DFT results

compound	space group	method	remark	result
Li2HOCl	Pnma	PBE+D3(BJ)	doubtful	hole mass (harmonic mean over directions) 4.114 m_e
EuFe6Sn4Ge2	P6/mmm	PBE+U	-	largest spin moment on one atom 6.730 μB
Sr2Fe2Zn5F18	P-1	r2SCAN	-	net moment 0.30 μB per atom
Cd6S5Se	Cm	MACE-MPA-0 (machine-learned potential)	-	lowest optical phonon at the zone centre (negative if imaginary) 36.96 cm⁻¹